rev-vdW-DF2 run on B2NSb (Imm2, orthorhombic) finished: electronic density of states near the Fermi level (within about 0.4 eV) = 0.230 states/eV per atom
PBE run on barium iron tantalate (P4/mmm, tetragonal) (remark: not the ground state) finished: E_form = -2.59 eV atom⁻¹
MACE-MPA-0 (machine-learned potential) run on Ta4Al3C6 (P63/mmc) finished: VRH shear modulus G = 146.4 GPa, VRH-averaged elastic modulus E = 371.8 GPa, c11 = 511.4 GPa, c12 = 199.3 GPa, c13 = 167.5 GPa, c33 = 371.7 GPa
PBEsol run on PbCaZrNbO6 (F-43m, cubic) finished: E_form = -2.67 eV atom⁻¹